First-principles data

Crystal & Space group & System & Functional & Perpendicular strain ε_⊥ along the (0001) normal [%] \\
\hline
ZnCdSeTe & P3m1 & under biaxial strain of -1% in the (0001) plane & PBEsol & 0.706 \\
Al₃VO₆ & R3 & under biaxial strain of -1% in the (0001) plane & PBE & 0.648 \\
Si2GeSn & P-6m2 & -1.2% biaxial strain in the (0001) plane & PBEsol & 0.540 \\
Sb₂Se₂Te & R-3m & under biaxial strain of +3% in the (0001) plane & PBE+D3(BJ) & -3.342 \\
Ti₃C₂ & R3m & under biaxial strain of +2% in the (0001) plane & PBE & -1.016 \\
ZrSiC₂ & P3m1 & under biaxial strain of +1.6% in the (0001) plane & r²SCAN & -0.796 \\
hexagonal tungsten mononitride & P-6m2 & under biaxial strain of +1% in the (0001) plane & LDA & -0.728 \\
SnTiS₄ & P-3m1 & under biaxial strain of +1.6% in the (0001) plane & PBE+D3(BJ) & -1.047 \\
W₂Nb₂Se₅Te₃ & P3m1 & under biaxial strain of +1% in the (0001) plane & rev-vdW-DF2 & -0.322 \\
GeSi₄C₅ & P3m1 & under biaxial strain of +0.5% in the (0001) plane & PBEsol & -0.108 \\
MoTaS₂Se₂ & P-6m2 & under biaxial strain of +3% in the (0001) plane & PBE+D3(BJ) & -0.820 \\
GeSi₉ & R3m & under biaxial strain of -0.75% in the (0001) plane & PBE & 0.299 \\
indium gallium zinc oxide & R3m & under biaxial strain of -2.4% in the (0001) plane & PBEsol & 2.288 \\
Hf4WC5 & R-3m & +1% biaxial strain in the (0001) plane & PBEsol & -0.616 \\
BAs & P63/mmc & +1% biaxial strain in the (0001) plane & r²SCAN+rVV10 & 0.035 \\
ScGe₂SbS₅ & P3m1 & under biaxial strain of -2% in the (0001) plane & rev-vdW-DF2 & 1.408 \\